Simulation summary

A Ga atom (with a share of the trapped electrons; neighbours O at 1.86, 1.88 and 1.88 Å; nearest metal In at 2.70 Å; 3.15 Å from the defect) at interstitial H (charge -1; as a hydroxyl; nearest metals In at 2.4 Å, In at 2.5 Å, Zn at 2.6 Å, Zn at 2.8 Å and Ga at 3.1 Å) in amorphous InGaZnO4 of low density (5.24 g/cm³) was studied in r2SCAN ΔSCF (remark: not checked against measurements; a learned potential made the glass; metals trap two of the electrons, and in HSE06 such forms are almost never as stable as charge +1; includes a lasting rearrangement of the glass; without the cell's charged background, about 0.2 eV higher per unit of positive charge), where its Ga 2p core-level shift (CLS) from the mean Ga binding energy in the pristine film equals -0.73 eV.